Crystal  Symmetry  Functional  High-energy cut-off of the phonon spectrum [meV]
TaNb2Mo3  P4/mmm  PBEsol with spin–orbit coupling  32
WGe$_{2}$  I4/mmm  r²SCAN  34
MgPdBi  F-43m  PBEsol with spin–orbit coupling  26
D022 Al$_{3}$Ti  -  r²SCAN  48